phosphosilicate glass with one P to eight Si (modelled as Si32P4O74), reaction P=O + H2 → P(H)-OH of one molecule with one P=O bond, at one 1.45 Å bond picked as typical, with the attacked P bonded to O at 1.45, O at 1.55, O at 1.58 and O at 1.58 Å, and the double bond's O to 1 P, in the product / r2SCAN+rVV10 (remark: the glass is a bond-switching model) / r(P···O), attacked P to double-bond O 1.59 Å / interatomic distance from the attacked P center to the attacking H of the reacting molecule 1.42 Å / H–H separation between the attacking and transferring atoms of the molecule 2.08 Å / interatomic separation of the double bond's O and the transferred H 0.98 Å
Si₂₈B₆P₄O₇₅ model of BPSG with three B and two P for every 14 Si, reaction P=O + H2 → P(H)-OH of one molecule with one P=O bond, at one 1.45 Å bond picked as typical, with the attacked P bonded to O at 1.45, O at 1.56, O at 1.56 and O at 1.58 Å, and the double bond's O to 1 P, with the molecule beside it, before it reacts / r2SCAN+rVV10 (remark: the glass is a bond-switching model) / r(P···O), attacked P to double-bond O 1.45 Å / interatomic distance from the attacked P center to the attacking H of the reacting molecule 3.11 Å / H–H separation between the attacking and transferring atoms of the molecule 0.74 Å / interatomic separation of the double bond's O and the transferred H 2.17 Å